* tetragonal Ag2RhZr (I4/mmm, #139), (100) face, 7.6-Å-thick slab: HSE06 (remark: doubtful: it includes the strain energy of another functional's geometry) surface energy σ 1.64 J m-2
* rhombohedral Nb6Ru7 (R-3m, #166), (10-11) face, 13.1-Å-thick slab: GGA-PBEsol surface energy σ 2.74 J m-2
* monoclinic AsS2Sn6Te3 (C2/m, #12), (010) face, 12.7-Å-thick slab: r²SCAN+SOC (remark: doubtful: it includes the strain energy of another functional's geometry) surface energy σ 0.16 J m-2
* orthorhombic Fe2MnNi3 (Amm2, #38), (110) face, 7.4-Å-thick slab: HSE06 (remark: doubtful: it includes the strain energy of another functional's geometry) surface energy σ 1.89 J m-2
* orthorhombic GaIn2Mg3 (Cmmm, #65), (010) face, 6.8-Å-thick slab: r²SCAN surface energy σ 0.70 J m-2
* tetragonal GeNiRu2Si2 (P4/mmm, #123), (110) face, 4.2-Å-thick slab: BEEF-vdW (remark: doubtful: it includes the strain energy of another functional's geometry) surface energy σ 1.23 J m-2
* trigonal Cs2F6Pb (P-3m1, #164), (11-20) face, 12.8-Å-thick slab: r²SCAN surface energy σ 0.29 J m-2
* KAuSe (Cmcm), (010) surface, 12.2 Å film: LDA (remark: doubtful: it includes the strain energy of another functional's geometry) surface energy σ 0.26 J m-2
* cubic MoTaW2 (Fm-3m, #225), (110) face, 9.0-Å-thick slab: EAM (force field) surface energy σ 2.33 J m-2
* tetragonal Ge2TaTi2 (P4/mbm, #127), (100) face, 13.5-Å-thick slab: r²SCAN surface energy σ 2.49 J m-2
* Pt2Au (P-3m1), (0001) surface, 7.0 Å film: rVV10+SOC surface energy σ 1.67 J m-2
* tetragonal In4Pd (P4/nbm, #125), (001) face, 5.8-Å-thick slab: CHGNet 0.3.0 (machine-learned potential) surface energy σ 0.11 J m-2
* rhombohedral AsOYZn (R-3m, #166), (11-20) face, 3.9-Å-thick slab: SevenNet-0 (machine-learned potential) surface energy σ 0.65 J m-2
* tetragonal CaGaPt2Si (P4/nmm, #129), (100) face, 6.2-Å-thick slab: HSE12s (remark: doubtful: it includes the strain energy of another functional's geometry) surface energy σ 1.05 J m-2
* tetragonal InZnZr2 (P4/mmm, #123), (110) face, 6.4-Å-thick slab: GGA-PBEsol surface energy σ 1.56 J m-2
* triclinic Mg2Pb2Se3Te (P1, #1), (010) face, 8.3-Å-thick slab: GGA-PBEsol surface energy σ 0.39 J m-2
* monoclinic C3Mg2 (C2/m, #12), (010) face, 7.0-Å-thick slab: HSE06 surface energy σ 0.73 J m-2
* monoclinic ordered Ta0.6Nb0.4W (P2/m, #10), (110) face, 9.5-Å-thick slab: vdW-DF-C09 (remark: doubtful: it includes the strain energy of another functional's geometry) surface energy σ 3.83 J m-2
* orthorhombic HfO8TiV2 (Cmmm, #65), (010) face, 9.9-Å-thick slab: r²SCAN+rVV10 (remark: doubtful: it includes the strain energy of another functional's geometry) surface energy σ 1.00 J m-2
* Pb4SnSeTe4 (R-3m), (11-20) surface, 6.7 Å film: r²SCAN surface energy σ 0.48 J m-2
* tetragonal La2PSb2Sc2 (I4/mmm, #139), (100) face, 12.0-Å-thick slab: r²SCAN+SOC (remark: doubtful: it includes the strain energy of another functional's geometry) surface energy σ 0.79 J m-2
* tetragonal GaZn4Zr5 (P4/mmm, #123), (110) face, 8.7-Å-thick slab: HSE06 (remark: doubtful: it includes the strain energy of another functional's geometry) surface energy σ 1.67 J m-2
* trigonal CHf2N4 (P-3m1, #164), (11-20) face, 7.0-Å-thick slab: r²SCAN surface energy σ 1.48 J m-2
* IrRhCoAl3 (P4mm), (110) surface, 4.2 Å film: LDA (remark: doubtful: it includes the strain energy of another functional's geometry) surface energy σ 2.71 J m-2
* tetragonal Ga3Mn2 (P4/m, #83), (110) face, 8.5-Å-thick slab: GGA-PBEsol surface energy σ 1.78 J m-2
* cubic MgTiZn2 (Fm-3m, #225), (110) face, 4.5-Å-thick slab: r²SCAN+D3(BJ) surface energy σ 1.44 J m-2
* tetragonal NbRh (P4/mmm, #123), (101) face, 6.8-Å-thick slab: WC (remark: doubtful: it includes the strain energy of another functional's geometry) surface energy σ 2.51 J m-2
* trigonal Al3Co2Ni (P3m1, #156), (11-20) face, 6.7-Å-thick slab: PET-OMat-S (machine-learned potential) surface energy σ 1.50 J m-2
* orthorhombic Al4Ca2CuPd (Amm2, #38), (010) face, 8.3-Å-thick slab: HSE06 (remark: doubtful: it includes the strain energy of another functional's geometry) surface energy σ 1.24 J m-2
* tetragonal MoNb2Zn (P4/mmm, #123), (110) face, 4.6-Å-thick slab: rev-vdW-DF2 (remark: doubtful: it includes the strain energy of another functional's geometry) surface energy σ 2.32 J m-2
* tetragonal IrNbSr (P4/nmm, #129), (100) face, 4.5-Å-thick slab: GGA-PBEsol surface energy σ 1.32 J m-2
* orthorhombic Sc6SnZn5 (Cmmm, #65), (010) face, 14.2-Å-thick slab: r²SCAN surface energy σ 1.50 J m-2